According to rev-vdW-DF2, the reaction MoO2Br2* → MoOBr2* + O* on Mo(110) precovered with 6.2 O per nm² (1.12 nm² cell) (remark: this method missed its lab check on clean surfaces' barriers; the layer rearranges into a higher form than its reference, and a lower one may exist; it may split as it lands) has an energy barrier for the surface reaction from the adsorbed initial state of 0.52 eV.
At the RPBE//rev-vdW-DF2 level, the reaction Ru(chd)(CO)2* → Ru(chd)(CO)* + CO* on Ru(0001) (chd: 1,3-cyclohexadiene) (remark: the top lies below the separated reactants or products) shows an energy barrier for the surface reaction from the adsorbed initial state of 0.27 eV.